Computed values

Formula	Space group	Theory	Bulk elastic modulus [GPa]
Ta$_{2}$WGe$_{6}$	C222	SevenNet-l3i5 (machine-learned potential)	155
BaIrCuZn	R3m	MACE-MPA-0 (machine-learned potential)	63
K$_{2}$ThSnSeS$_{3}$	Pm	PBEsol	38
MgMoBr$_{6}$	R$\bar{3}$	PBEsol	28
ZnVN2	R-3m	PBEsol	251
Y2NiZnC	P4/mmm	MACE-MPA-0 (machine-learned potential)	83
Sb$_{3}$GaSe$_{3}$STe$_{2}$	Cm	PET-OMAD-S+D3(BJ) (machine-learned potential)	22
HgZn$_{5}$S$_{5}$Se	P3m1	PET-MAD-S 1.6 (machine-learned potential)	68